First-principles data

the Cd4SnSe5 (001) surface (I4/mmm, #139) (slab thickness = 14.2 Å) was studied in GGA-PBEsol, where its electronic density of states near the Fermi level (within about 0.2 eV) equals 0.212 states/eV per atom.
Within optPBE-vdW, the Hf2Ni4ZnIn (10-10) surface (P-3m1, #164) (slab thickness = 3.6 Å) is found to have an electronic density of states near the Fermi level (within about 0.2 eV) of 0.935 states/eV per atom.
Within r²SCAN, a (10-10) film of Ta2Nb (about 12 Å thick ({211} on the underlying cubic axes), with Zr for the outermost Ta) is found to have an electronic density of states near the Fermi level (within about 0.2 eV) of 1.300 states/eV per atom.
the Ti2TaNb3 (010) surface (P-1, #2) (slab thickness = 5.3 Å) was studied in HSE, where its electronic density of states near the Fermi level (within about 0.2 eV) equals 1.053 states/eV per atom.
A (110) film of AgCu3 (about 8 Å thick ({100} on the underlying cubic axes), with Pt for the outermost Ag) was studied in HSE (remark: doubtful), where its electronic density of states near the Fermi level (within about 0.2 eV) equals 0.194 states/eV per atom.
Within r²SCAN, the (11-20) surface of Zr2B (R3m) (7.9 Å film) (remark: doubtful: the cells may differ in a second way, such as a distortion that only some of them made, so their differences needn't come from the stated change) is found to have an electronic density of states near the Fermi level (within about 0.2 eV) of 1.009 states/eV per atom.
A 2D sheet of GeSeTe (P3m1, #156) (N = 3 layers) was studied in r2SCAN+rVV10, where its electronic density of states near the Fermi level (within about 0.2 eV) equals 0.521 states/eV per atom.
Ti4CuGaN2 (P-6m2, #187) was studied in HSE, where its electronic density of states near the Fermi level (within about 0.2 eV) equals 0.380 states/eV per atom.
Within HSE06+D3(BJ), a 2D sheet of NbW2Mo2S10 (Cm, #8) (N = 2 layers) is found to have an electronic density of states near the Fermi level (within about 0.2 eV) of 0.174 states/eV per atom.
NbMoN (P4/nmm, #129) was studied in GGA-PBEsol, where its electronic density of states near the Fermi level (within about 0.2 eV) equals 0.297 states/eV per atom, its arithmetic mean of the Voigt and Reuss shear moduli equals 174.1 GPa, its isotropic Young's modulus in the Voigt–Reuss–Hill (VRH) scheme equals 440.3 GPa, its c11 equals 557.9 GPa, its c12 equals 223.2 GPa and its c13 equals 173.1 GPa.
Within PBEsol+SOC, the Mn3Ni (100) surface (I4/mmm, #139) (slab thickness = 3.5 Å) (remark: doubtful) is found to have an electronic density of states near the Fermi level (within about 0.2 eV) of 0.814 states/eV per atom.
NiAgAl2 (P4/mmm, #123) was studied in r²SCAN, where its electronic density of states near the Fermi level (within about 0.2 eV) equals 0.235 states/eV per atom and its mean magnitude of the group velocity on the Fermi surface equals 9.644 10⁵ m/s.